Formula, Case, Functional, Remark, Result
"V_O near the a-SiO2/a-InGaZnO4 interface, model 2", distance from interface 2 into the amorphous InGaZnO4: 3.4 Å, TASK, one site in one model; a metastable level in HSE06; the glass itself may hold the carrier; includes a wider rearrangement of the stack; a lower structure may be missing; the same calculation in HSE06 missed its lab check, "Et − Ev (+2/+1), a-InGaZnO4 1.49 eV"
"V_O with NH added, near the amorphous Al2O3/amorphous InGaZnO4 interface", distance from interface 2 into the amorphous InGaZnO4: 0.7 Å, TASK, one site in one model; one charge is only metastable; the glass itself may hold the carrier; the passivant doesn't stay bonded at the defect; includes a wider rearrangement of the stack; an unsure charge correction; the same calculation in HSE06 missed its lab check, "Et − Ev (+4/+3), a-InGaZnO4 -0.88 eV; Et − Ev (+4/+2), a-InGaZnO4 -0.59 eV; Et − Ev (+3/+2), a-InGaZnO4 -0.30 eV"